DFT results

At the transition-state theory on rev-vdW-DF2//r2SCAN+rVV10 level, the reaction O-H* + MoO2Cl2 → O-MoO2Cl* + HCl at a full inhibitor layer of pinacolborane (bound by HBpin + H* → BC6H12O2* + H2; 2.7 per nm²) on amorphous Al2O3 surface with an OH density of 7.2 nm⁻² (1.11 nm² surface unit cell, gas-phase pressure of 10 Pa) (remark: not checked against measurements; from a constrained structure, not a true saddle; one patch of a glass that a learned potential made; the slab has a lower form; with estimated vibrations) shows a decadic logarithm of the rate coefficient in s⁻¹ for reaction out of the adsorbed state at 400 °C of 3.8.
At the transition-state theory on ωB97M-V//r2SCAN+rVV10 level, the reaction O-H* + Ru(EtCp)2 → O-Ru(EtCp)* + EtCpH (Ru(EtCp)2 = bis(ethylcyclopentadienyl)ruthenium) at a full inhibitor layer of (dimethylamino)dimethyl(octyl)silane (bound by SiMe2(nOct)(NMe2) + H* → SiC10H23* + C2H7N; 2.8 per nm²) on amorphous SiO2 surface with an OH density of 4.1 nm⁻² (1.45 nm² surface unit cell, gas-phase pressure of 10 Pa) (remark: not checked against measurements; from a constrained structure, not a true saddle; one patch of a glass that a learned potential made; the slab has a lower form; with estimated vibrations) shows a decadic logarithm of the rate coefficient in s⁻¹ for reaction out of the adsorbed state at 250 °C of -63.6.
At the transition-state theory on rev-vdW-DF2//r2SCAN+rVV10 level, the reaction [C6H5N]H* + Ta(NMe2)5 → [C6H5N]Ta(NMe2)4* + HNMe2 (Ta(NMe2)5 = pentakis(dimethylamido)tantalum) at a full inhibitor layer of aniline (bound by aniline → C6H6N* + ½ H2; 5.4 per nm²) on bare Cu(111) (1.48 nm² cell, gas at 10 Pa) (remark: not checked against measurements; a lower path may exist; an inhibitor lifts off the surface, over an unknown barrier; from a constrained structure, not a true saddle; includes a rearrangement of the surface; its electronic state is in doubt; with estimated vibrations) shows a decadic logarithm of the rate coefficient in s⁻¹ for reaction out of the adsorbed state at 250 °C of -64.5.
According to transition-state theory on rev-vdW-DF2//r2SCAN+rVV10, the reaction O-H* + HfCl4 → O-HfCl3* + HCl at a full inhibitor layer of butanethiol (bound by BuSH + OH* → C4H9S* + H2O; 3.8 per nm²) on hydroxyl-covered (-111) face of monoclinic-phase HfO2 with 2.3 singly coordinated and 2.3 bridging OH species per nm² (1.31 nm² surface unit cell, gas-phase pressure of 10 Pa) (remark: not checked against measurements; from a constrained structure, not a true saddle; the true top may be higher; with estimated vibrations) has a decadic logarithm of the rate coefficient in s⁻¹ for reaction out of the adsorbed state at 250 °C of -1.6.
At the transition-state theory on rev-vdW-DF2//r2SCAN+rVV10 level, the reaction HfCp(NMe2)3 → Hf(C5H5)(NMe2)2* + NMe2* (HfCp(NMe2)3 = (cyclopentadienyl)tris(dimethylamido)hafnium) at a full inhibitor layer of 1-octanethiol (bound by OctSH → C8H17S* + ½ H2; 5.7 per nm²), less one molecule per cell, on bare Ru(0001) (1.57 nm² cell, gas at 10 Pa) (remark: not checked against measurements; from a constrained structure, not a true saddle; the inhibitors move aside, over an unknown barrier; the reference layer relaxed to a lower form; with estimated vibrations) shows a decadic logarithm of the rate coefficient in s⁻¹ for reaction out of the adsorbed state at 250 °C of -48.5.
According to transition-state theory on rev-vdW-DF2//r2SCAN+rVV10, the reaction MoOF3* + H2 → MoHF3(OH)* on TiN(111), with a full layer of O in the places of the next N, and H on one O in three, carrying the product of O-H* + MoOF4 → O-MoOF3* + HF (0.93 nm² cell, gas at 10 Pa) (remark: not checked against measurements; with estimated vibrations) has a decadic logarithm of the rate coefficient in s⁻¹ for reaction out of the adsorbed state at 250 °C of -6.4.
According to transition-state theory on rev-vdW-DF2//r2SCAN+rVV10, the reaction Ru(C6H6)(chd·H)* + H2 → RuH(C6H6)* + chd·H2 on amorphous MoO3 with 4.1 OH per nm² (a model of molybdenum's native oxide), carrying the product of O-H* + Ru(C6H6)(chd) → O-Ru(C6H6)(chd·H)* (1.46 nm² surface unit cell, gas-phase pressure of 10 Pa) (remark: not checked against measurements; a lower path may exist; one patch of a glass that a learned potential made; the precursor's own reaction is doubtful; with estimated vibrations) has a decadic logarithm of the rate coefficient in s⁻¹ for reaction out of the adsorbed state at 250 °C of -3.4.
At the transition-state theory on rev-vdW-DF2//r2SCAN+rVV10 level, the reaction Hf(NMe2)4 → Hf(NMe2)3* + NMe2* (Hf(NMe2)4 = tetrakis(dimethylamido)hafnium) at a full inhibitor layer of butanethiol (bound by BuSH → C4H9S* + ½ H2; 5.3 per nm²) on 0.50 ML O/W(110) in the (2×1) phase (3-fold hollow sites) (1.70 nm² surface unit cell, gas-phase pressure of 10 Pa) (remark: not checked against measurements; from a constrained structure, not a true saddle; with estimated vibrations) shows a decadic logarithm of the rate coefficient in s⁻¹ for reaction out of the adsorbed state at 250 °C of -55.6.